Computed values

LuCuO2 in P6_3/mmc, neutral Cu-on-Lu antisite defect, 32-atom host supercell, chemical potentials taken from the elemental phases / GGA-PBEsol / formation enthalpy: 8.5 eV
thortveitite-type In2Si2O7, Pb at the In position, 1/6 substitution / GGA-PBEsol / calculated largest gap near EF: 1.951 eV / calculated HOMO-LUMO gap: 0.025 eV
Hf4AuZnC2(11-20) surface in P-6m2, 8.1 Å slab / HSE / work function Φ: 3.3 eV
Eu2CoRu3Si4 in C222 / GGA-PBEsol / mass per unit volume: 7.897 g/cm3 / mean nearest-neighbor separation: 2.487 angstrom / lattice parameter a: 5.778 angstrom / unit-cell parameter b: 9.802 angstrom / cell length c: 5.780 angstrom / average distance between Ru and its 4 nearest neighbours: 2.351 angstrom
HgZn2SSe2 in Imm2, (010) surface, 6.1 Å film / r²SCAN / E_surf: 0.4 J m-2
La5Ru2Au in Fmmm, neutral vacancy on the Ru sublattice, 32-atom supercell / v2-sregTM / density of states N(E) averaged over approximately EF ± 0.4 eV: 1.042 states/eV per atom
ScTaN2(11-20) surface in P6_3/mmc, 6.1 Å slab / r²SCAN / valence band maximum below the vacuum level: 3.5 eV
YPdGa2 in Cmcm, (010) surface, 5.0 Å film / vdW-DF2 / work function Φ: 3.1 eV
cubic Laves phase YbFe2, neutral interstitial H atom, 24-atom supercell / HSE / density of states N(E) averaged over approximately EF ± 0.4 eV: 0.625 states/eV per atom / spin polarisation of the electronic states near the Fermi level: -72.78 % / net spin magnetisation per cell: 38.21 μB / largest atomic spin magnetic moment: 2.813 μB
HfZrGe2 in Pmc2_1, Pb at the Ge position (next to 2 Ge, 4 Hf and 3 Zr), 1/16 substitution / GGA-PBEsol / energy of substitution: 2.2 eV
Sr3CaO4 in Pm-3m, S at the O position (next to 6 Sr), 1/16 substitution / r²SCAN / lattice parameter a: 5.152 angstrom / ⟨dNN⟩ (dopant site, 6-fold coordination): 2.735 angstrom / relative change in mean atomic volume: 4.202 %
GeS2 in Fdd2 / ωB97X / calculated largest gap near EF: 8.615 eV / calculated HOMO-LUMO gap: 8.615 eV [lab value: GeS2 (amorphous, glass): optical gap = 3.2 eV (approximate)]
cubic Laves phase TiCr2, Sb at the Cr position, 1/16 substitution / GGA-PBEsol / density of states N(E) averaged over approximately EF ± 0.4 eV: 0.804 states/eV per atom
Zr2Mo3Ge4(100) surface in P2_1/c, 12.8 Å slab / r2SCAN+SOC / density of states N(E) averaged over approximately EF ± 0.2 eV: 0.634 states/eV per atom
post-perovskite NaZnF3, neutral vacancy on the F sublattice (site 2 of 2), 30-atom supercell / r2SCAN+rVV10 / net spin magnetisation per cell: 1 μB / largest atomic spin magnetic moment: 0.141 μB
WRh2Cu, (100) film, about 8 Å thick ({110} on the underlying tetragonal axes), with Ni for the outermost Cu / r²SCAN / work function Φ: 4.9 eV